At the r²SCAN+rVV10 level, (Al, W) co-doped monoclinic Hf0.5Zr0.5O2 (P21/c) with 12.5% Al and 6.25% W on the cation sites (stress-free, one quasi-random Hf13Zr13Al4W2O64 cell) shows a mean bond length of W of 1.922 Å.